First-principles data

- PdSrAsO6 (space group P312, trigonal): r²SCAN vibrational free energy F_vib at T = 50 K 69 meV atom⁻¹, vibrational free energy F_vib at T = 100 K 67 meV atom⁻¹, vibrational free energy F_vib at T = 200 K 58 meV atom⁻¹, vibrational free energy F_vib at T = 298 K 42 meV atom⁻¹, vibrational free energy F_vib at T = 600 K -43 meV atom⁻¹, vibrational free energy F_vib at T = 1000 K -211 meV atom⁻¹
- C15 Al2La: r²SCAN vibrational free energy F_vib at T = 50 K 32 meV atom⁻¹, vibrational free energy F_vib at T = 100 K 29 meV atom⁻¹, vibrational free energy F_vib at T = 200 K 12 meV atom⁻¹, vibrational free energy F_vib at T = 298 K -17 meV atom⁻¹, vibrational free energy F_vib at T = 600 K -146 meV atom⁻¹, vibrational free energy F_vib at T = 1000 K -377 meV atom⁻¹